{"formula": "monoclinic hafnium oxide (0 1 0) surface", "sg": "P2₁/c, monoclinic", "case": "5.2 Å thick layer", "xc": "HSE", "VBM depth below vacuum [eV]": 4.84}
{"formula": "cubic NaO₁₂RbTa₄", "sg": "F4̄3m, cubic", "xc": "GGA-PBE", "remark": "doubtful: the cell and its end members may not have kept one structure", "energy relative to the composition-weighted average of RbTa₂O₆ and NaTa₂O₆ in their Fd3̄m forms [meV atom⁻¹]": 0.154}